Computed values

Task: estimate the r²SCAN result for KCr20S32 in No. 12.
Answer: mass per unit volume 3.20 g cm⁻³, energy relative to the most stable decomposition products 50 meV atom⁻¹, energy of cohesion 4.11 eV/atom and density of states at the Fermi level 0.32 per eV per atom

Q: What does r²SCAN give for Mo3GaSi5 (131) in No. 42?
A: The surface energy σ is 2.3 J m-2.

Task: estimate the r2SCAN+rVV10 result for In2AlAs3 in Cc.
Answer: G-modulus 33 GPa and Young's modulus 85 GPa

Task: estimate the r²SCAN result for ScAsTe (001) in No. 129.
Answer: surface energy σ 0.2 J m-2

Q: What does HSE06 give for Ag10GaAl5F28 in No. 2?
A: The calculated smallest direct band-gap energy E_g,dir is 3.81 eV and the bandgap calculated with spin–orbit coupling (SOC) is 3.67 eV.

Q: What does r2SCANh give for AlTaO3 in No. 8?
A: The net spin moment is 0.0 μB/atom.

Task: estimate the r²SCAN result for TaW2Mo (40-1) in No. 12.
Answer: E_vac − E_F 4.7 eV

Q: What does r²SCAN give for MgZnAl4As4Te2 in Pmc21?
A: The calculated electronic band gap is 2.1 eV.

Q: What does r²SCAN give for Sr2Sc7Hf2In3C3O2 in No. 99?
A: The G-modulus is 56 GPa and the Young's modulus is 135 GPa.

Task: estimate the r²SCAN result for HoGaO3 in Ia-3 (remark: 4f moments left out).
Answer: net spin moment 0.0 μB/atom

Q: What does r2SCAN+rVV10, with faces that a learned potential relaxed and DFT didn't give for BaW2O7 in No. 147?
A: The formation energy of a 5 nm nanoparticle from MLIP-relaxed slabs (no DFT relaxation) is -2.538 eV/atom.

Task: estimate the r2SCAN+rVV10 result for Rb7Al6Si6 in No. 139.
Answer: enthalpy of formation -0.1 eV/atom